First-principles data

Task: estimate the r2SCAN result for calcium gallium silicide (Ca3Ga4Si2) (space group C2/m, no. 12).
Answer: C_abs/V of a small sphere in water (400–700 nm) 12 μm²/μm³ and C_abs/V of a small sphere in water (700–1350 nm) 6.6 μm²/μm³

Task: estimate the r2SCAN result for intermetallic SrLaSn6 (space group P4/mmm, no. 123).
Answer: C_abs/V of a small sphere in water (400–700 nm) 13 μm²/μm³ and C_abs/V of a small sphere in water (700–1350 nm) 2.2 μm²/μm³

Q: What does r2SCAN+rVV10 give for intermetallic In3Sn2Bi2 (space group Immm, no. 71)?
A: The C_abs/V of a small sphere in water (400–700 nm) is 6.8 μm²/μm³ and the C_abs/V of a small sphere in water (700–1350 nm) is 1.9 μm²/μm³.

Task: estimate the r2SCAN result for Nb4SnB2As (space group P-6m2, no. 187).
Answer: C_abs/V of a small sphere in water (400–700 nm) 11 μm²/μm³ and C_abs/V of a small sphere in water (700–1350 nm) 4.1 μm²/μm³

Task: estimate the r2SCAN result for intermetallic BaPt2Ga (space group R-3m, no. 166).
Answer: C_abs/V of a small sphere in water (400–700 nm) 23 μm²/μm³ and C_abs/V of a small sphere in water (700–1350 nm) 4.8 μm²/μm³

Q: What does r2SCAN give for intermetallic IrZn5 (space group Cmmm, no. 65)?
A: The C_abs/V of a small sphere in water (400–700 nm) is 17 μm²/μm³ and the C_abs/V of a small sphere in water (700–1350 nm) is 4.1 μm²/μm³.

Task: estimate the r2SCAN result for LaZnAsN (space group R3m, no. 160).
Answer: C_abs/V of a small sphere in water (400–700 nm) 17 μm²/μm³ and C_abs/V of a small sphere in water (700–1350 nm) 9.7 μm²/μm³

Task: estimate the r2SCAN result for Mg2Pd3Ag3 (space group Pmmm).
Answer: C_abs/V of a small sphere in water (400–700 nm) 23 μm²/μm³ and C_abs/V of a small sphere in water (700–1350 nm) 4.4 μm²/μm³

Task: estimate the r2SCAN result for silver tin phosphide (Ag4SnP10) (space group R3m, no. 160).
Answer: C_abs/V of a small sphere in water (400–700 nm) 6.2 μm²/μm³ and C_abs/V of a small sphere in water (700–1350 nm) 1.3 μm²/μm³

Task: estimate the r2SCAN result for Ti6Ir7Ga16 (space group Fm-3m).
Answer: C_abs/V of a small sphere in water (400–700 nm) 17 μm²/μm³ and C_abs/V of a small sphere in water (700–1350 nm) 4.5 μm²/μm³

Task: estimate the r2SCAN result for intermetallic TaNbMo2 (space group F-43m, no. 216).
Answer: C_abs/V of a small sphere in water (400–700 nm) 10 μm²/μm³ and C_abs/V of a small sphere in water (700–1350 nm) 4.0 μm²/μm³

Task: estimate the r2SCAN result for lanthanum platinum aluminum silicide (La2Pt3Al4Si2) (space group Cmmm, no. 65).
Answer: C_abs/V of a small sphere in water (400–700 nm) 22 μm²/μm³ and C_abs/V of a small sphere in water (700–1350 nm) 6.6 μm²/μm³

Q: What does r2SCAN+U give for calcium lanthanum nickel oxide (CaLaNiO4) (space group I4mm, no. 107)?
A: The C_abs/V of a small sphere in water (400–700 nm) is 7.9 μm²/μm³ and the C_abs/V of a small sphere in water (700–1350 nm) is 16 μm²/μm³.

Q: What does r2SCAN give for intermetallic NbRh2Zn (space group Pmmn, no. 59)?
A: The C_abs/V of a small sphere in water (400–700 nm) is 8.8 μm²/μm³ and the C_abs/V of a small sphere in water (700–1350 nm) is 3.7 μm²/μm³.

Q: What does r2SCAN give for lutetium osmium boride (LuOs3B2) (space group P6/mmm, no. 191)?
A: The C_abs/V of a small sphere in water (400–700 nm) is 17 μm²/μm³ and the C_abs/V of a small sphere in water (700–1350 nm) is 5.6 μm²/μm³.

Q: What does r2SCAN give for YNbAl (space group P4/nmm)?
A: The C_abs/V of a small sphere in water (400–700 nm) is 17 μm²/μm³ and the C_abs/V of a small sphere in water (700–1350 nm) is 5.7 μm²/μm³.

Task: estimate the r2SCAN result for ZrTiPd2Cu2In2 (space group P-4m2).
Answer: C_abs/V of a small sphere in water (400–700 nm) 14 μm²/μm³ and C_abs/V of a small sphere in water (700–1350 nm) 5.8 μm²/μm³

Task: estimate the r2SCAN result for manganese sulfide (MnS2) (space group Fd-3m, no. 227).
Answer: C_abs/V of a small sphere in water (400–700 nm) 15 μm²/μm³ and C_abs/V of a small sphere in water (700–1350 nm) 2.6 μm²/μm³

Q: What does r2SCAN give for SrAu2Si2 (space group I4/mmm)?
A: The C_abs/V of a small sphere in water (400–700 nm) is 17 μm²/μm³ and the C_abs/V of a small sphere in water (700–1350 nm) is 8.4 μm²/μm³.

Q: What does r2SCAN give for titanium manganese gallium carbide (TiMn3Ga2C2) (space group P3m1, no. 156)?
A: The C_abs/V of a small sphere in water (400–700 nm) is 12 μm²/μm³ and the C_abs/V of a small sphere in water (700–1350 nm) is 4.1 μm²/μm³.

Task: estimate the r2SCAN result for Cu3SiSe2S2 (space group C2, no. 5).
Answer: C_abs/V of a small sphere in water (400–700 nm) 2.6 μm²/μm³ and C_abs/V of a small sphere in water (700–1350 nm) 17 μm²/μm³

Q: What does r2SCAN give for L12 TiPd3 (space group Pm-3m)?
A: The C_abs/V of a small sphere in water (400–700 nm) is 8.1 μm²/μm³ and the C_abs/V of a small sphere in water (700–1350 nm) is 1.8 μm²/μm³.

Task: estimate the r2SCAN result for intermetallic Ac5TlAl5 (space group P-6m2, no. 187).
Answer: C_abs/V of a small sphere in water (400–700 nm) 12 μm²/μm³ and C_abs/V of a small sphere in water (700–1350 nm) 3.9 μm²/μm³

Task: estimate the r2SCAN result for intermetallic BaAgIn2Ga (space group I4mm, no. 107).
Answer: C_abs/V of a small sphere in water (400–700 nm) 15 μm²/μm³ and C_abs/V of a small sphere in water (700–1350 nm) 5.7 μm²/μm³